Calculated properties

## adsorbate-free Si(100) with buckled Si-Si dimers in a p(2×2) arrangement, N atom (bonded to 2 C and Si, and to Si of the surface) of intact adsorbed SiH3(NMe2), surface coverage 0.85 nm⁻²
r2SCAN ΔSCF on r2SCAN+rVV10 geometries results
remark: its lab check passed, but had no case like this; at best metastable, as a reacted form is lower
N 1s binding energy (referenced to the vacuum level of the adsorbate-free surface, calibrated to one measured line): 405.13 eV

## Al(CH3)3Cl* + CoCl* → Al(CH3)2Cl* + Co(CH3)Cl* on CoAl(110) (Al/Co termination)
optB88-vdW//rev-vdW-DF2 results
remark: the same calculation in rev-vdW-DF2 missed its lab check; the program warned about an electronic state; the path may rise further; only an estimate, as no saddle converged
E_act vs. separately adsorbed reactants: 0.73 eV

## clean Rh(111) surface, surface Rh atom (bonded to H and 9 Rh; level with the adsorbate-free surface's top heavy atom; one of 3 alike) beside reacted HCl (split into Cl (on Rh) and H (on Rh)), surface coverage 1.01 nm⁻²
r2SCAN on r2SCAN+rVV10 geometries results
remark: other products may be lower
Bader effective charge of rhodium in the ground state: 0.00 e
final-state partial charge on Rh from Bader analysis, including the charge of the core hole: -0.12 e
spread of the Rh 3d5/2 initial-state shifts across like atoms (highest minus lowest): 0.11 eV

## amorphous indium zinc oxide with an atomic In:Zn ratio of 5:1, Zn atom (neighbours O at 1.98, 1.99, 2.09, 2.10 and 2.11 Å; nearest metal Zn at 2.86 Å; 4.25 Å from the defect) at an O vacancy holding two H (charge +1; as two H on metals; the missing O was bonded to 3 In; nearest metals In at 2.1 Å, In at 2.1 Å, In at 2.2 Å, Zn at 3.3 Å and Zn at 3.4 Å)
HSE06 on r2SCAN geometries results
remark: a learned potential made the glass; the structure isn't a minimum in HSE06; the isotropic part lacks core polarization; this form is never the stable one in HSE06
isotropic value of the ⁶⁷Zn hyperfine A tensor: -19.6 MHz
principal ⁶⁷Zn HFCC (smallest in magnitude): -16.0 MHz
⁶⁷Zn hyperfine tensor eigenvalue of second-largest magnitude: -19.2 MHz
largest-magnitude ⁶⁷Zn A-tensor principal component: -23.7 MHz

## isolated neutral Sr–Ba diatomic system, collision treated classically, repulsive wall only, lowest state found, as a function of relative translational energy
scalar-relativistic CCSD(T) results
remark: not checked against measurements; less sure, as one determinant describes the pair poorly
cross section for momentum transfer at an energy of 100 eV: 6.19 Å²
cross section for momentum transfer at an energy of 300 eV: 3.69 Å²
cross section for momentum transfer at an energy of 1000 eV: 1.92 Å²
cross section for momentum transfer at an energy of 3000 eV: 1.02 Å²

## low quartz (silica), B in an interstitial position (B(i)), charge +3, C2 symmetry, local vibrational mode: the 3rd highest of 4, in a phonon gap
HSE06 at r2SCAN's lattice results
remark: its lab check passed, but had no case like this
harmonic vibrational frequency: 948 cm-1

## amorphous Al2O3 between Ru(0001) electrodes, O atom (bonded to 3 Al at 1.78 to 1.97 Å and 1 Ru at 2.22 Å; 2.2 Å into the amorphous Al2O3 from the electrode's outer plane) in a stack
PBEsol ΔSCF on r2SCAN geometries results
remark: atoms' shifts narrowly missed their lab check; one small model of the interface; the stack has a lower, rebuilt form; the shift's zero is unsure by a few tenths of an eV
O 1s peak shift toward higher binding energy from the average position in a-Al2O3 at 3 to 5.5 Å from the metal surface: -0.20 eV
initial-state O 1s binding-energy shift, referenced to the average in the a-Al2O3 at 3–5.5 Å from the metal: 0.70 eV
core-hole screening contribution to the O 1s shift with respect to the average line in the amorphous Al2O3 between 3 and 5.5 Å from the metal: -0.90 eV

## gas-phase reaction SiCl(CH3)3 → SiCl(CH2)(CH3)2 + H
r2SCAN-D4//PBE0-D3(BJ) results
remark: not checked against measurements
ΔH_r(T = 298 K): 407.0 kJ mol⁻¹

## adlayer of (CH3)3CN on the Si-terminated (10-12) surface of NbSi2, simulation cell of 2.05 nm² in the surface plane
r2SCAN+rVV10//rev-vdW-DF2 results
remark: not checked against measurements; the surface itself rearranges; may be far too high, as forms that rebuild the surface were set aside
adlayer formation energy per adsorbate at 4.4 nm⁻², from CH4(g), NH3(g) and H2(g): 2.95 eV
adlayer formation energy per adsorbate at 4.9 nm⁻², from CH4(g), NH3(g) and H2(g): 3.51 eV

## underdense amorphous InGaZnO4 of density 5.53 g/cm³, In atom (neighbours O at 2.07, 2.10, 2.15, 2.16, 2.23 and 2.53 Å; nearest metal Ga at 2.96 Å; 4.64 Å from the defect) at an O vacancy (charge +1; the missing O was bonded to 2 In and 1 Ga; nearest metals In at 1.9 Å, In at 2.2 Å, Ga at 2.9 Å, Ga at 3.2 Å and Zn at 3.2 Å)
DFT (r2SCAN) results
remark: a learned potential made the glass; this form is never the stable one in HSE06
s-projected atomic spin population (PAW sphere): 0.002 electrons
α minus β p-electron population in the atom's PAW sphere: 0.001 electrons
d-orbital spin population in the atom's PAW sphere: 0.001 electrons

## gaseous Sn(OH)⁺, singlet, cation of: hydroxotin
ωB97X-D3(BJ) results
Sn partial atomic charge (Hirshfeld): 1.09 e
Hirshfeld (stockholder) charge of coordinated OH: -0.09 e

## corundum (alumina), Cu substituting for Al (Cu(Al)), defect charge -2, Cu in a relaxed off-site position, scattering by free carriers excluded, 1e20 defects per cm³
PBEsol (partly with r2SCAN force constants) + T-matrix and Boltzmann transport results
remark: the same calculation in r2SCAN missed its lab check on dopants that give free carriers
average phonon-defect scattering rate at 2 THz due to the mass difference only: 0.17 ns⁻¹
average phonon-defect scattering rate at 3 THz due to the mass difference only: 1.1 ns⁻¹
average phonon-defect scattering rate at 4 THz due to the mass difference only: 5.3 ns⁻¹
average phonon-defect scattering rate at 6 THz due to the mass difference only: 92 ns⁻¹
average phonon-defect scattering rate at 8 THz due to the mass difference only: 75 ns⁻¹
average phonon-defect scattering rate at 12 THz due to the mass difference only: 33 ns⁻¹

## CHC* dissociation to C2* + H* on Si-terminated PtSi(011) (cell axes ordered b < a < c)
RPBE//rev-vdW-DF2 results
intrinsic activation energy of the surface step, from the adsorbed reactant: 2.19 eV

## amorphous In-Ga-Zn-O (In:Ga:Zn = 3:1:2), O atom (bonded to 2 In and 2 Zn; to 2 In and 1 Zn without the defect; 2.59 Å from the defect) at interstitial H (charge -1; as H on metal; nearest metals Zn at 1.7 Å, In at 1.9 Å, In at 2.8 Å, Zn at 3.0 Å and Zn at 3.2 Å)
DFT (r2SCAN) results
remark: such values missed their lab check; a learned potential made the glass; usually not the lowest form at this charge; includes a lasting rearrangement of the glass
¹⁷O QCC (C_Q): 2.71 MHz
asymmetry η_Q of the quadrupole coupling tensor: 0.18

## IrI3 adsorbed on Ir(111)
rev-vdW-DF2 results
shortest Ir(adsorbate)–Ir(surface) bond length: 2.64 angstrom
shortest I-Ir distance (adsorbate I, surface Ir): 2.68 angstrom
max. Ir-I bond length (adsorbate): 2.65 angstrom

## rutile TiO2 with 2 Gd_Ti and 1 V_O per 16-f.u. cell, most stable of the configurations tested, unstressed, P1 space group
HSE06 on r2SCAN+rVV10 geometries results
remark: not checked against measurements; the rutile cell is partly reconstructed; the rutile cell can't hold a distortion that may lower it; 4f levels left out
computed E_g: 3.73 eV

## gaseous MoCl(PMe3)⁺, quintet, cation of: chloro(trimethylphosphine)molybdenum
ωB97X-D3(BJ) results
vibrational zero-point energy: 3.176 eV

## bare AlN (10-10) substrate, C atom (bonded to 3 H and In, and to Al of the surface; one of 2 alike) of intact adsorbed InMe3, surface coverage 1.08 nm⁻²
PBEsol ΔSCF on r2SCAN+rVV10 geometries results
remark: not checked against measurements; partly dissociated, with a bond stretched by over 18%; at best metastable, as a reacted form is lower
C 1s core-level shift relative to C bonded to 3 H and In in gas-phase InMe3: -0.75 eV

## TaF2(NH2)⁺ + F + 2e⁻ channel in electron ionization of gaseous TaF3(NH2)
B2GP-PLYP-D3(BJ)//ωB97X-D3(BJ) results
remark: not checked against measurements
thermodynamic threshold energy at 0 K: 12.86 eV

## the reaction CH3NH* → CH2NH* + H* on Si-terminated C49-TiSi2(021) (axes a < c < b)
harmonic transition-state theory on RPBE//rev-vdW-DF2 results
base-10 logarithm of the forward reaction rate constant in s⁻¹ at 200 °C: -3.5
base-10 logarithm of the forward reaction rate constant in s⁻¹ at 300 °C: -0.6
base-10 logarithm of the forward reaction rate constant in s⁻¹ at 400 °C: 1.4

## bare RuAl (110) substrate, surface Ru atom (bonded to 6 Al and 4 Ru, and to F and B of the adsorbate; 0.1 Å above the adsorbate-free surface's top heavy atom; one of 2 alike) beside intact adsorbed BF3, surface coverage 1.00 nm⁻²
r2SCAN ΔSCF on r2SCAN+rVV10 geometries results
remark: its lab check passed, but had no case like this
ΔE_B(Ru 3d5/2) relative to the substrate line: 0.03 eV
initial-state component of the Ru 3d5/2 binding energy shift with respect to the substrate line: 0.14 eV
Ru 3d5/2 core-level shift from the substrate line (final-state part only): -0.11 eV

## the reaction CFCOH* → CFCO* + H* on Ru(0001)
harmonic transition-state theory on rev-vdW-DF2 results
remark: this method missed its lab check on barriers
base-10 logarithm of the forward reaction rate constant in s⁻¹ at 200 °C: 3.7
base-10 logarithm of the forward reaction rate constant in s⁻¹ at 300 °C: 5.4
base-10 logarithm of the forward reaction rate constant in s⁻¹ at 400 °C: 6.6
log10(k_rev/s⁻¹) at 300 °C, per site at unit coverages: 1.8
base-10 logarithm of the reactive sticking coefficient at 300 °C: 0.0

## the gas-phase dissociative ionization e⁻ + SiH2FCl → SiHFCl + H⁺ + 2 e⁻
B2GP-PLYP-D3(BJ)//ωB97X-D3(BJ) results
remark: not checked against measurements
thermodynamic threshold energy at 0 K: 17.48 eV

## adsorbed TaCl3 species on the N-terminated (10-11) facet of ε-phase TaN
rev-vdW-DF2 results
shortest Ta-N distance (adsorbate Ta, surface N): 2.01 angstrom
shortest Ta(adsorbate)–Ta(surface) bond length: 2.67 angstrom
shortest Cl-Ta distance (adsorbate Cl, surface Ta): 2.55 angstrom
max. Ta-Cl bond length (adsorbate): 2.49 angstrom